Computed values

D019 Fe3Sn [P63/mmc] | PBE | density: 8.53 g/cm³ | signed distance to the hull of all other phases (positive above): 48 meV per atom | cohesive energy E_c: 4.43 eV per atom | density of states at the Fermi energy: 0.63 per eV per atom
LiBaSeF [P4/nmm] | r²SCAN+rVV10 | density: 4.74 g/cm³ | signed distance to the hull of all other phases (positive above): 37 meV per atom | cohesive energy E_c: 4.62 eV per atom